DFT results

1. CuV(PO4)2 in P2_1/m, No. 11: r2SCAN meta-GGA calculated electronic band gap 0.60 eV
2. Eu2Be2GeO7 in P-42_1m, No. 113: HSE06 hybrid DFT calculated electronic band gap 3.35 eV